Within DFT-PBEsol, orthorhombic In₂AlN₃ in Cmc2₁, no. 36 is found to have an a-axis lattice constant of 10.19 angstrom, a b of 5.864 angstrom, a cell length c of 5.447 angstrom, a density ρ of 6.095 g/cm^3, a mean nearest-neighbor separation of 1.981 angstrom and a minimum atomic pair distance r_min of 1.893 angstrom.
In-site Hg (Hg_In) (4-fold site) in trigonal Zn₃In₂Te₆ in P3m1, no. 156 (1 in 6) was studied in rVV10, where its a-axis lattice constant equals 4.392 angstrom, its cell length c equals 21.42 angstrom, its doped-site bond distance d_avg, averaged over the 4 nearest neighbours equals 2.875 angstrom and its volume change per atom equals -0.273 %.
Se-site Cl (Cl_Se) (next to 1 Nb and 2 W) in orthorhombic NbWS₂Se₂ in Pmm2, no. 25 (12.5% Cl) was studied in PBE+D3(BJ), where its a-axis lattice constant equals 3.273 angstrom, its b equals 12.28 angstrom, its cell length c equals 5.671 angstrom, its doped-site bond distance d_avg, averaged over the 3 nearest neighbours equals 2.491 angstrom and its volume change per atom equals -0.839 %.
HfTiN2 in P4/mmm was studied in DFT-PBEsol, where its a-axis lattice constant equals 3.094 angstrom and its cell length c equals 4.373 angstrom.
Within DFT-PBEsol, Mg-site Au (Au_Mg) (site 2 of 2) in trigonal Mg₂Cd₃Zn₃O₈ in P3m1, no. 156 (16.7% Au) is found to have an a-axis lattice constant of 3.380 angstrom, a cell length c of 21.96 angstrom, a doped-site bond distance d_avg, averaged over the 4 nearest neighbours of 2.219 angstrom and a volume change per atom of 1.183 %.
Ti4NbN5 in I4/m was studied in DFT-PBE, where its a-axis lattice constant equals 6.775 angstrom, its cell length c equals 4.292 angstrom, its density ρ equals 5.975 g/cm^3, its mean nearest-neighbor separation equals 2.116 angstrom and its minimum atomic pair distance r_min equals 2.109 angstrom.
GaSc2Al3N6 in Amm2 was studied in DFT-PBEsol, where its a-axis lattice constant equals 4.293 angstrom, its b equals 4.302 angstrom and its cell length c equals 12.46 angstrom.
Ni-site Cu (Cu_Ni) in tetragonal CoNiSi₄ in P4/mmm, no. 123 (1 in 4) was studied in DFT-PBE, where its a-axis lattice constant equals 3.826 angstrom, its cell length c equals 5.392 angstrom, its doped-site bond distance d_avg, averaged over the 8 nearest neighbours equals 2.398 angstrom and its volume change per atom equals 1.235 %.